DFT results

formula; space group; case; method; remark; result
PbHgSSe; Pmm2; -; PET-OMAD-S (machine-learned potential); without LO-TO splitting; highest-frequency Γ mode without LO–TO splitting 235 cm-1
BaNi2AsSb; I4mm; +4.5% [001] uniaxial strain; PBEsol; -; "a 4.208 Å; lattice constant c 12.01 Å; calculated density 7.049 g/cc; ⟨d_NN⟩ 2.592 Å; minimum first-shell coordination distance d_min of Ni 2.335 Å; longest Ni bond length in the first coordination shell 2.497 Å"
In2AlN3; C2/m; -; PBE; -; mean atomic volume 11.7 Å³ per atom
SnTiO2; P-6; -; PBE+U; -; calculated electronic band gap 0.00 eV